DFT results

## monoclinic Pt3Au2Cu4 (C2/m, No. 12)
r2SCAN results
minimum atomic pair distance r_min: 2.632 Å

## monoclinic Pd2AsTe (P2_1/c, No. 14)
r2SCAN results
minimum atomic pair distance r_min: 2.528 Å

## monoclinic TaNi4Ga (C2/m, No. 12)
r2SCAN results
minimum atomic pair distance r_min: 2.532 Å

## monoclinic Fe2Ir (C2/m, No. 12)
r2SCAN results
minimum atomic pair distance r_min: 2.500 Å

## monoclinic ScBiSe3 (P2_1/m, No. 11)
HSE06 results
minimum atomic pair distance r_min: 2.688 Å

## monoclinic La3Rh4Ga2 (C2/m, No. 12)
r2SCAN results
minimum atomic pair distance r_min: 2.537 Å

## CdGePAs (Cc)
HSE06 results
minimum atomic pair distance r_min: 2.343 Å

## Sc2S3 (C2/c)
HSE06 results
minimum atomic pair distance r_min: 2.521 Å

## monoclinic Co2Ge3O8 (C2/m, No. 12)
HSE06 results
minimum atomic pair distance r_min: 1.851 Å

## monoclinic RbAuSeS2 (C2/c, No. 15)
HSE06 results
minimum atomic pair distance r_min: 2.226 Å

## monoclinic PtPd4Bi (C2/m, No. 12)
r2SCAN results
minimum atomic pair distance r_min: 2.819 Å

## monoclinic Zr2Pt2Ga (C2/c, No. 15)
r2SCAN results
minimum atomic pair distance r_min: 2.601 Å

## monoclinic TiVO4 (C2/m, No. 12)
HSE06 results
minimum atomic pair distance r_min: 1.648 Å

## monoclinic LaAu6 (C2/c, No. 15)
r2SCAN results
minimum atomic pair distance r_min: 2.773 Å

## monoclinic In5N2AsSb2 (Cm, No. 8)
r2SCAN results
minimum atomic pair distance r_min: 2.172 Å

## clinopyroxene cobalt metagermanate
HSE06 results
minimum atomic pair distance r_min: 1.717 Å